Simulation summary

Crystal & Space group & System & Method & Result \\
\hline
orthorhombic BiCu & Pmma, orthorhombic & (001) slab & r²SCAN+rVV10 & specific surface energy 0.24 J/m² \\
tetragonal Ti2MnCaO6 & P42mc, tetragonal & - & r²SCAN+U & magnetic moment per atom 0.00 μB per atom \\